Relaxed structures from a DFT study of Sn on Al's site at the threading mixed (a+c) dislocation in AlN (P63mc)

They can include metastable forms and reference structures, such as a clean host or a free molecule. Learned potentials proposed many of the starting structures, and made any amorphous part.

The defect in the dipole's cell (Al335N336Sn, charge +1), relaxed in r2SCAN:
672
Lattice="18.421 -18.8895 1.8583 18.7425 18.8895 -2.6399 0 0 9.9566" pbc="T T T"
N 16.706 11.742 -1.468
N 22.888 11.656 -1.541
N 19.827 11.834 -1.47
Al 27.497 7.233 -1.41
N 15.289 14.51 -1.377
Al 25.963 9.855 -1.27
N 21.555 14.405 -1.286
N 18.447 14.451 -1.257
Al 24.453 7.2 -1.078
Al 13.473 9.946 -1.145
Al 26.075 4.575 -1.043
Al 15.092 7.193 -0.995
Al 22.943 9.876 -0.993
Al 24.472 12.528 -1.022
N 20.375 17.11 -0.985
N 17.288 17.169 -0.982
Al 21.399 7.144 -0.898
Al 18.226 7.152 -0.873
Al 16.583 9.926 -0.933
Sn 19.783 9.891 -0.901
Al 15.121 12.668 -0.939
Al 27.892 2.03 -0.766
Al 16.822 4.49 -0.794
Al 19.958 4.501 -0.764
Al 23.049 4.499 -0.836
Al 21.439 12.624 -0.814
Al 18.257 12.662 -0.789
Al 34.482 0.991 -0.657
Al 31.401 1.252 -0.679
Al 24.853 1.842 -0.667
Al 18.682 1.808 -0.574
Al 21.772 1.809 -0.595
Al 20.057 15.308 -0.584
Al 16.927 15.362 -0.614
Al 29.573 -0.483 -0.517
Al 23.594 -0.884 -0.371
Al 26.665 -0.805 -0.375
N 31.869 4.678 -0.311
Al 18.888 18.024 -0.286
Al 25.462 -3.565 -0.094
Al 9.438 0.45 -0.073
Al 33.412 3.709 -0.101
N 30.393 -4.279 -0.008
N 7.097 4.416 -0.014
Al 28.651 -3.453 0.129
Al 6.548 0.78 0.051
Al 3.489 0.873 0.056
Al 27.192 -6.241 0.199
Al 13.18 -3.688 0.233
N 28.98 4.643 0.325
N 8.839 7.103 0.308
Al 5.429 3.541 0.386
N 10.378 4.27 0.483
N 27.439 7.251 0.47
N 10.409 9.922 0.468
Al 30.353 -6.121 0.557
N 8.716 -4.668 0.629
Al 8.62 3.434 0.604
N 25.898 9.882 0.615
Al 11.77 -6.375 0.706
Al 30.552 3.874 0.723
Al 7.196 6.21 0.704
N 11.966 7.119 0.659
N 7.172 -7.278 0.79
N 26.054 4.559 0.837
N 24.415 7.211 0.808
N 13.519 9.949 0.773
N 32.626 -1.584 0.894
Al 29.021 6.4 0.884
N 15.124 7.192 0.917
N 22.844 9.884 0.896
N 24.408 12.558 0.865
Al 10.266 -9.022 0.974
Al 10.273 -3.877 0.996
N 13.678 4.409 0.966
Al 10.36 6.123 1.048
N 18.265 7.212 1.027
N 21.367 7.203 0.994
Al 27.479 9.006 1.041
N 16.665 9.922 0.971
N 15.155 12.673 0.969
Al 32.208 -3.405 1.084
N 27.94 1.954 1.117
N 16.854 4.49 1.113
N 19.975 4.504 1.135
N 23.047 4.502 1.055
N 19.777 9.903 1.149
N 18.286 12.622 1.108
N 21.368 12.596 1.076
Al 8.749 -6.415 1.2
N 5.815 -4.574 1.163
N 34.491 1.041 1.249
N 31.424 1.388 1.217
N 24.876 1.819 1.232
Al 11.931 8.973 1.205
N 12.502 1.608 1.329
N 15.608 1.757 1.316
N 18.706 1.797 1.328
N 21.795 1.798 1.305
Al 25.99 6.343 1.31
N 20.01 15.322 1.316
N 16.899 15.364 1.29
N 29.551 -0.526 1.354
Al 27.626 3.744 1.391
Al 13.548 6.253 1.423
Al 24.422 8.981 1.376
Al 13.51 11.789 1.367
N 7.788 -1.969 1.495
N 20.531 -0.912 1.539
N 23.614 -0.903 1.528
N 26.674 -0.839 1.518
Al 12.156 3.435 1.54
Al 15.059 9.018 1.468
Al 22.915 11.656 1.545
N 4.718 -1.827 1.598
N 11.318 -1.337 1.631
N 14.354 -1.001 1.635
N 17.444 -0.924 1.572
Al 34.247 -0.787 1.592
Al 24.623 3.625 1.646
Al 16.7 6.301 1.604
Al 19.839 6.3 1.643
Al 22.942 6.294 1.552
Al 18.179 8.991 1.645
Al 21.37 8.967 1.618
Al 16.68 11.733 1.599
N 18.845 18.055 1.612
N 22.323 -14.386 1.708
N 19.204 -14.336 1.721
Al 7.384 -3.749 1.724
N 22.353 -3.621 1.744
Al 31.312 -0.505 1.745
Al 15.316 3.573 1.72
Al 19.825 11.733 1.707
Al 15.25 14.465 1.685
N 19.25 -3.618 1.76
N 25.488 -3.593 1.814
N 9.412 0.482 1.79
Al 18.451 3.604 1.781
Al 21.553 3.602 1.759
N 33.386 3.788 1.769
Al 18.429 14.414 1.818
Al 21.539 14.373 1.799
Al 18.831 -17.971 1.935
N 16.149 -14.267 1.877
N 20.934 -11.684 1.872
N 24.082 -11.733 1.933
N 22.553 -9.018 1.94
N 20.945 -6.318 1.882
N 24.072 -6.32 1.926
N 16.178 -3.639 1.865
N 6.557 0.82 1.941
Al 23.381 0.912 1.946
Al 26.482 0.994 1.885
Al 29.58 1.391 1.914
N 17.835 -11.643 1.969
N 19.433 -8.991 1.96
N 17.846 -6.31 1.963
Al 4.398 -3.627 1.977
N 28.677 -3.471 2.028
Al 14.127 0.826 2.01
N 3.506 0.901 1.954
Al 17.2 0.89 1.994
Al 20.288 0.899 1.981
Al 33.033 2.009 2.022
N 16.344 -8.98 2.129
N 25.699 -9.023 2.065
N 27.224 -6.256 2.109
N 13.153 -3.763 2.1
Al 17.271 17.132 2.094
Al 20.353 17.084 2.092
Al 20.729 -15.292 2.208
N 14.767 -11.607 2.242
N 14.78 -6.344 2.184
Al 19.024 -1.808 2.214
Al 22.11 -1.804 2.193
Al 25.203 -1.764 2.208
Al 28.298 -1.625 2.21
Al 11.172 0.518 2.176
Al 17.66 -15.253 2.286
Al 15.951 -1.83 2.284
Al 9.484 -1.487 2.331
Al 6.341 -1.013 2.275
Al 3.233 -0.915 2.327
N 5.453 3.575 2.293
Al 19.374 -12.578 2.447
Al 22.475 -12.614 2.424
N 13.268 -8.974 2.446
Al 20.822 -4.509 2.384
Al 23.944 -4.497 2.412
Al 12.9 -1.974 2.394
Al 20.986 -9.9 2.513
Al 19.41 -7.199 2.527
Al 22.512 -7.21 2.501
N 30.408 -6.129 2.479
Al 17.746 -4.509 2.456
N 8.636 3.438 2.494
N 30.415 3.707 2.493
Al 16.319 -12.533 2.636
Al 17.903 -9.878 2.617
Al 24.108 -9.927 2.561
Al 25.652 -7.192 2.611
N 11.715 -6.345 2.585
Al 27.123 -4.408 2.564
Al 8.191 1.594 2.649
N 7.226 6.227 2.613
N 11.726 -11.598 2.664
Al 16.348 -7.204 2.692
Al 14.721 -4.555 2.653
Al 5.107 1.747 2.652
Al 2.022 1.808 2.651
Al 27.246 -9.943 2.758
N 10.143 -3.664 2.767
Al 31.959 4.608 2.803
N 28.959 6.362 2.764
Al 14.842 -9.855 2.876
N 10.206 -8.997 2.855
Al 28.799 -7.114 2.873
N 27.426 8.981 2.923
Al 13.297 -12.484 3.033
Al 13.299 -7.21 3.008
N 32.164 -3.43 2.966
Al 7.1 4.378 3.049
N 10.419 6.126 2.97
N 8.687 -6.364 3.079
Al 11.705 -4.557 3.101
Al 30.423 -4.29 3.074
N 11.972 8.962 3.121
N 25.931 6.313 3.196
Al 11.792 -9.855 3.263
N 27.525 3.671 3.255
N 13.582 6.242 3.333
N 24.373 8.968 3.262
N 13.543 11.794 3.283
Al 10.266 -7.249 3.448
N 12.14 3.447 3.433
Al 29.093 4.617 3.443
N 22.893 6.278 3.443
Al 8.806 7.091 3.369
N 15.089 9.02 3.376
N 22.892 11.659 3.431
N 34.216 -0.758 3.483
N 24.556 3.589 3.537
N 16.706 6.296 3.507
N 19.816 6.291 3.539
N 18.211 9.009 3.531
N 21.319 8.98 3.496
Al 10.377 9.916 3.529
N 16.7 11.746 3.504
N 7.279 -3.668 3.59
N 31.292 -0.522 3.615
N 15.298 3.556 3.626
Al 10.417 4.295 3.567
Al 27.493 7.234 3.569
N 19.826 11.706 3.59
N 15.289 14.509 3.602
Al 8.836 -4.626 3.747
N 18.419 3.585 3.684
N 21.505 3.578 3.657
Al 11.943 7.126 3.72
Al 25.947 9.856 3.708
N 18.453 14.429 3.72
N 21.548 14.385 3.691
N 18.846 -17.941 3.836
N 23.331 0.877 3.847
N 26.433 0.95 3.787
N 29.535 1.33 3.803
Al 13.487 9.947 3.833
Al 7.224 -7.257 3.888
N 4.322 -3.599 3.868
N 14.101 0.794 3.906
N 17.165 0.86 3.893
N 20.244 0.87 3.882
N 33.021 2.055 3.902
Al 26.072 4.578 3.935
Al 24.441 7.206 3.901
Al 32.626 -1.646 3.965
Al 13.651 4.447 4.027
Al 15.103 7.2 3.984
Al 16.629 9.93 4.044
Al 22.895 9.88 3.987
Al 24.467 12.526 3.958
Al 15.125 12.666 4.04
N 20.376 17.103 3.994
N 17.291 17.161 3.996
N 20.746 -15.266 4.11
N 18.983 -1.839 4.113
N 22.072 -1.835 4.094
N 25.171 -1.802 4.11
N 28.26 -1.686 4.105
N 11.153 0.549 4.051
Al 23.042 4.51 4.14
Al 18.253 7.191 4.101
Al 21.373 7.18 4.076
Al 19.783 9.897 4.108
N 17.665 -15.221 4.181
N 15.909 -1.867 4.18
N 9.426 -1.385 4.233
N 6.28 -0.965 4.177
N 3.179 -0.878 4.228
Al 27.892 2.031 4.212
Al 16.83 4.503 4.183
Al 19.959 4.506 4.215
Al 18.276 12.62 4.181
Al 21.418 12.587 4.157
N 19.373 -12.557 4.344
N 22.488 -12.592 4.327
Al 5.833 -4.595 4.261
N 17.703 -4.536 4.35
N 20.793 -4.529 4.284
N 23.929 -4.518 4.319
N 12.88 -2.028 4.273
Al 34.482 0.991 4.322
Al 31.402 1.251 4.299
Al 24.851 1.845 4.311
N 20.982 -9.892 4.413
N 19.385 -7.207 4.424
N 22.505 -7.216 4.405
Al 12.502 1.67 4.399
Al 15.59 1.783 4.39
Al 18.683 1.809 4.404
Al 21.773 1.811 4.383
Al 16.934 15.347 4.362
Al 20.057 15.295 4.393
N 16.302 -12.509 4.522
N 17.882 -9.87 4.509
N 24.12 -9.922 4.468
N 25.665 -7.204 4.524
N 14.659 -4.59 4.537
N 27.124 -4.442 4.481
Al 29.573 -0.483 4.462
N 8.139 1.655 4.539
Al 17.362 -17.03 4.562
N 16.305 -7.216 4.581
Al 7.738 -2.043 4.594
Al 17.427 -0.902 4.649
Al 20.51 -0.897 4.617
Al 23.594 -0.884 4.607
Al 26.665 -0.804 4.603
N 1.978 1.846 4.551
N 5.066 1.79 4.551
N 27.277 -9.953 4.674
Al 4.69 -1.861 4.677
Al 11.29 -1.216 4.726
Al 14.341 -0.961 4.711
N 31.87 4.678 4.668
Al 18.89 18.019 4.691
Al 19.243 -14.367 4.803
Al 22.344 -14.413 4.782
N 14.802 -9.86 4.762
N 28.836 -7.133 4.792
Al 19.237 -3.601 4.838
Al 22.333 -3.603 4.818
N 13.251 -12.5 4.911
Al 20.948 -11.696 4.95
N 13.24 -7.237 4.892
Al 25.462 -3.564 4.884
Al 9.438 0.45 4.905
Al 33.413 3.709 4.877
Al 16.21 -14.305 4.97
Al 24.076 -11.745 5.002
Al 19.444 -8.988 5.041
Al 22.547 -9.015 5.014
Al 17.853 -6.298 5.047
Al 20.937 -6.305 4.96
Al 24.053 -6.304 4.998
N 11.619 -4.636 4.969
N 30.393 -4.279 4.97
Al 16.177 -3.613 4.951
Al 6.548 0.78 5.029
Al 3.489 0.873 5.034
N 7.097 4.416 4.964
Al 17.872 -11.656 5.055
N 11.742 -9.878 5.144
Al 25.677 -9.023 5.132
Al 28.651 -3.453 5.108
Al 16.373 -8.978 5.218
Al 27.193 -6.241 5.177
Al 13.18 -3.687 5.211
Al 14.825 -11.629 5.336
N 10.204 -7.28 5.327
Al 14.803 -6.324 5.278
N 28.981 4.643 5.303
N 8.838 7.103 5.287
Al 5.429 3.54 5.364
N 27.441 7.25 5.448
N 10.407 9.922 5.446
Al 13.314 -8.986 5.54
Al 30.354 -6.121 5.536
N 10.378 4.269 5.461
N 8.715 -4.668 5.608
Al 8.62 3.433 5.582
N 11.965 7.118 5.638
N 25.905 9.882 5.591
Al 11.77 -6.375 5.685
Al 30.553 3.873 5.7
Al 7.195 6.21 5.682
N 13.514 9.949 5.75
Al 11.79 -11.626 5.763
N 7.17 -7.276 5.768
N 26.055 4.557 5.815
N 24.417 7.21 5.787
N 24.414 12.561 5.846
N 32.627 -1.584 5.872
N 13.677 4.408 5.944
Al 29.023 6.399 5.862
N 15.124 7.192 5.897
N 16.644 9.932 5.945
N 22.869 9.894 5.872
Al 10.261 -9.022 5.953
Al 10.273 -3.878 5.973
N 23.049 4.499 6.032
Al 10.359 6.123 6.026
N 18.265 7.191 5.999
N 21.369 7.182 5.965
Al 27.483 9.006 6.016
N 19.778 9.904 6.032
N 21.385 12.607 6.047
N 15.15 12.676 5.951
N 5.815 -4.575 6.141
Al 32.211 -3.405 6.063
N 27.94 1.954 6.094
N 16.852 4.486 6.09
N 19.975 4.501 6.117
N 18.269 12.634 6.078
Al 8.748 -6.416 6.179
N 34.493 1.038 6.227
N 31.424 1.387 6.195
N 24.877 1.818 6.209
Al 11.928 8.974 6.181
N 29.552 -0.526 6.333
N 12.502 1.607 6.307
N 15.608 1.755 6.294
N 18.705 1.795 6.307
N 21.795 1.797 6.284
Al 25.992 6.342 6.287
Al 24.431 8.982 6.35
Al 13.508 11.789 6.344
N 20.009 15.321 6.295
N 16.898 15.367 6.267
Al 27.627 3.743 6.369
Al 13.547 6.252 6.4
Al 15.053 9.02 6.441
N 17.32 -16.992 6.46
N 7.788 -1.97 6.473
N 20.531 -0.912 6.518
N 23.614 -0.904 6.506
N 26.674 -0.839 6.497
Al 12.155 3.434 6.518
Al 22.943 6.29 6.525
Al 18.181 8.993 6.508
Al 21.367 8.97 6.48
Al 22.919 11.659 6.52
N 4.717 -1.832 6.577
N 11.318 -1.336 6.609
N 14.354 -1.002 6.613
N 17.444 -0.924 6.55
Al 34.25 -0.793 6.569
Al 24.624 3.624 6.623
Al 16.699 6.297 6.577
Al 19.839 6.299 6.618
Al 16.678 11.735 6.573
Al 19.825 11.733 6.573
N 18.845 18.055 6.589
N 22.323 -14.386 6.687
N 19.204 -14.336 6.699
Al 7.382 -3.75 6.703
N 19.25 -3.618 6.738
N 22.353 -3.621 6.722
Al 31.313 -0.506 6.723
Al 15.315 3.57 6.697
Al 21.554 3.601 6.736
N 33.387 3.786 6.746
Al 15.25 14.467 6.661
N 16.178 -3.639 6.844
N 25.488 -3.593 6.792
N 9.411 0.481 6.768
Al 18.449 3.602 6.757
Al 18.426 14.415 6.793
Al 21.541 14.376 6.773
Al 18.831 -17.972 6.913
N 16.15 -14.267 6.855
N 20.934 -11.684 6.85
N 24.082 -11.733 6.912
N 17.836 -11.643 6.947
N 19.433 -8.991 6.938
N 22.553 -9.018 6.918
N 17.846 -6.31 6.942
N 20.945 -6.318 6.86
N 24.072 -6.32 6.904
N 6.556 0.818 6.919
N 3.506 0.899 6.932
Al 23.381 0.912 6.924
Al 26.482 0.993 6.863
Al 29.581 1.392 6.893
N 25.698 -9.023 7.043
Al 4.391 -3.637 6.953
N 28.676 -3.471 7.007
Al 14.127 0.825 6.988
Al 17.199 0.889 6.972
Al 20.287 0.898 6.959
Al 33.035 2.007 7
N 16.344 -8.98 7.107
N 27.223 -6.256 7.087
N 13.154 -3.763 7.078
Al 17.271 17.133 7.071
Al 20.353 17.084 7.069
Al 20.729 -15.292 7.186
N 14.768 -11.607 7.22
N 14.78 -6.344 7.162
Al 19.024 -1.808 7.192
Al 22.11 -1.805 7.171
Al 25.203 -1.764 7.187
Al 28.298 -1.625 7.189
Al 11.172 0.518 7.154
Al 17.66 -15.253 7.265
Al 15.95 -1.831 7.262
Al 9.485 -1.49 7.309
Al 6.34 -1.015 7.252
Al 3.233 -0.919 7.305
N 5.452 3.574 7.272
Al 19.374 -12.578 7.426
Al 22.475 -12.614 7.402
N 13.269 -8.974 7.424
Al 17.746 -4.509 7.434
Al 20.822 -4.509 7.362
Al 23.944 -4.497 7.39
Al 12.9 -1.974 7.372
Al 20.986 -9.9 7.492
Al 24.107 -9.927 7.539
Al 19.41 -7.2 7.506
Al 22.512 -7.21 7.48
N 30.407 -6.129 7.458
Al 27.123 -4.408 7.542
N 8.636 3.437 7.472
N 30.416 3.704 7.47
Al 16.319 -12.533 7.614
N 11.727 -11.598 7.642
Al 17.903 -9.878 7.596
Al 25.652 -7.192 7.589
N 11.717 -6.345 7.563
Al 14.721 -4.555 7.631
Al 8.191 1.593 7.627
Al 5.107 1.746 7.63
Al 2.022 1.807 7.629
N 7.225 6.227 7.591
Al 27.245 -9.944 7.736
Al 16.348 -7.204 7.67
N 10.144 -3.663 7.744
N 28.963 6.36 7.742
N 10.209 -8.997 7.832
Al 31.96 4.607 7.78
Al 14.843 -9.855 7.855
Al 28.798 -7.115 7.851
N 32.162 -3.428 7.945
N 10.417 6.125 7.948
N 27.434 8.979 7.9
Al 13.298 -12.484 8.011
Al 13.3 -7.21 7.986
Al 7.099 4.377 8.027
N 8.69 -6.363 8.057
Al 11.705 -4.556 8.078
Al 30.422 -4.289 8.052
N 11.965 8.961 8.098
Al 11.794 -9.856 8.241
N 27.527 3.669 8.233
N 25.938 6.309 8.173
N 24.399 8.961 8.238
N 13.576 6.238 8.31
Al 8.805 7.091 8.347
N 13.542 11.793 8.262
Al 10.268 -7.249 8.426
N 12.138 3.445 8.411
Al 29.096 4.616 8.421
N 22.909 6.262 8.42
N 18.1 8.941 8.422
N 21.43 8.915 8.384
N 15.067 9.015 8.353
N 34.215 -0.757 8.461
N 24.56 3.584 8.515
Al 10.415 4.294 8.545
N 16.69 6.277 8.484
N 19.816 6.299 8.524
Al 10.373 9.916 8.508
N 7.281 -3.667 8.568
N 31.292 -0.521 8.594
N 15.293 3.549 8.604
N 21.506 3.577 8.636
Al 8.837 -4.625 8.725
N 18.417 3.585 8.662
Al 11.939 7.124 8.697
N 18.847 -17.944 8.814
N 4.323 -3.597 8.844
N 23.331 0.876 8.826
N 26.434 0.948 8.765
N 29.536 1.33 8.782
Al 7.227 -7.257 8.864
Al 32.626 -1.645 8.943
N 14.099 0.79 8.884
N 17.164 0.859 8.871
N 20.244 0.869 8.86
N 33.021 2.056 8.88
N 11.152 0.548 9.029
Al 13.647 4.445 9.005
N 20.746 -15.267 9.089
N 18.983 -1.839 9.091
N 22.072 -1.836 9.072
N 25.171 -1.802 9.088
N 28.26 -1.686 9.084
N 17.666 -15.223 9.16
Al 5.834 -4.593 9.237
N 15.909 -1.868 9.159
N 9.426 -1.385 9.212
N 6.28 -0.964 9.155
N 3.178 -0.878 9.206
N 19.374 -12.558 9.322
N 22.488 -12.592 9.305
N 17.703 -4.536 9.328
N 20.793 -4.53 9.263
N 23.929 -4.518 9.297
N 12.879 -2.029 9.251
N 20.981 -9.892 9.392
N 24.12 -9.922 9.447
N 19.385 -7.207 9.402
N 22.505 -7.216 9.384
Al 12.501 1.669 9.378
Al 15.588 1.778 9.369
Al 17.363 -17.032 9.54
N 16.303 -12.51 9.5
N 17.882 -9.87 9.488
N 25.664 -7.204 9.502
N 14.659 -4.59 9.515
N 27.125 -4.442 9.459
N 8.139 1.655 9.517
N 1.978 1.846 9.529
N 5.065 1.79 9.529
N 16.305 -7.216 9.559
Al 7.738 -2.042 9.572
Al 17.427 -0.903 9.628
Al 20.51 -0.897 9.595
N 27.275 -9.953 9.652
N 14.803 -9.861 9.74
Al 4.69 -1.859 9.653
Al 11.29 -1.217 9.704
Al 14.34 -0.962 9.689
Al 19.243 -14.368 9.781
Al 22.344 -14.414 9.761
N 28.836 -7.133 9.77
Al 19.237 -3.602 9.817
Al 22.333 -3.603 9.796
Al 16.211 -14.306 9.948
N 13.253 -12.502 9.889
Al 20.948 -11.696 9.928
N 13.241 -7.237 9.87
Al 20.937 -6.305 9.938
N 11.619 -4.636 9.947
Al 16.177 -3.614 9.929
Al 17.872 -11.657 10.034
Al 24.076 -11.745 9.981
Al 19.444 -8.989 10.02
Al 22.547 -9.015 9.992
Al 17.853 -6.298 10.025
Al 24.053 -6.304 9.977
N 11.745 -9.879 10.122
Al 25.675 -9.023 10.11
Al 16.373 -8.978 10.197
Al 14.826 -11.629 10.314
N 10.205 -7.281 10.305
Al 14.803 -6.324 10.257
Al 13.316 -8.986 10.519
Al 11.792 -11.626 10.741
N 17.32 -16.992 11.438
